First-principles data

At the r2SCAN+rVV10 level, one adsorbed Ru atom on an Ag(110) substrate shows a dTS(ad–Ag), shortest, lowest-barrier hop of 2.63 Å, a height above the topmost atom of the clean surface at the saddle point of the lowest-barrier hop of 1.04 Å, a q_Bader at the saddle point of the easiest hop of 0.11 e and an abs(μ_spin) on the adatom (Hirshfeld, easiest-hop saddle) of 2.60 μB.

At the r2SCAN+rVV10 level, a single Ru adatom on one pseudomorphic layer of Ag grown on W(110) (remark: the clean slab's structure differs between functionals; the added element's arrangement is assumed) shows a d_min(adatom–Ag) at the lowest-energy adsorption site of 2.63 Å, a vertical distance above the outermost atom of the clean surface, at the minimum-energy site of 1.91 Å, a Bader charge in the ground-state adsorption site of 0.12 e and an adatom local spin magnetic moment, magnitude, by Hirshfeld analysis at the energetically most favourable site of 2.69 μB.